crystal & symmetry & case & theory & remark & result \\
\hline
cubic SrZrO3 & Pm-3m & (100) surface & r2SCAN & - & surface energy 1.2 J/m² \\
Sr₄TiO₆ & R-3c, #167 & - & HSE06 & - & computed least direct gap 4.67 eV \\
CsRbKSnBS₅ & P-1, #2 & - & r2SCAN+rVV10 & - & computed band gap 2.4 eV \\
NiFe₂AsTe₂ & P6₃/mmc, #194 & - & r2SCAN & the magnetic order is undecided & net magnetic moment 0.1 μB per atom \\
MnAg₃In₂ & P-3m1, #164 & (11-20) facet & r2SCAN & - & surface energy 0.7 J/m² \\
HfZrBeGe₃Se & P4/nmm, #129 & - & r2SCAN, for its lowest face & - & surface energy 0.30 J/m²; work function 4.79 eV \\
MnNb35N18 & Cm & (001) surface & r2SCAN & - & surface energy 2.8 J/m² \\
SrSnSi₅N₈ & Pmn2₁, #31 & - & HSE06 & - & computed least direct gap 3.51 eV; density 4.18 g/cm³ \\